First-principles data

Calculations on a two-dimensional (2D) nanosheet of W$_{2}$Mo$_{2}$Te$_{5}$Se$_{3}$ with GGA-PBEsol yield a mixing energy relative to isostructural WMoTe$_{4}$ and WMoSe$_{4}$ sheets of 10.77 meV/atom.